{"compound": "W5Co2Ni5", "space_group": "C2/m, No. 12", "method": "optPBE-vdW", "remark": "doubtful: it includes the strain energy of another functional's geometry", "formation energy [eV per atom]": 0.08}
{"compound": "Zn2Cd2SSe3", "space_group": "P-42_1m, No. 113", "system": "at the lattice parameters of Mg2Zn2SSe3", "method": "hybrid DFT (HSE06)", "theoretical smallest direct gap [eV]": 2.165, "median energy of the optical transitions [eV]": 6.804}
{"compound": "TaGe", "space_group": "P63/mmc", "method": "RPA@r2SCAN", "energy relative to the P213 structure [meV/atom]": 200.7}
{"compound": "B20 iron monosilicide", "method": "HISS", "theoretical band gap [eV]": 1.98, "measured": "band gap 0.06 eV (B20, approximate value)"}